rhombohedral germanium(II) telluride by DFT-LDA => density 6.50 g cm⁻³; vs experiment: density 6.2 g/cm³ (approximate)